Calculated properties

Formula, Case, Method, Remark, "Shortest interfacial C-In bond, adsorbate C to substrate In [Å]", "Shortest interfacial Al-O bond, adsorbate Al to substrate O [Å]", Largest Δd(Al-C) on adsorption [Å], Largest Δd(C-H) on adsorption [Å]
AlMe3 adsorbed on bare amorphous InGaZnO4, "coverage 0.86 per nm², intact", r2SCAN+rVV10, "one small patch, and a learned potential made the glass; at best metastable, as a reacted form is lower in r2SCAN+rVV10", 2.44, 1.80, 0.154, 0.011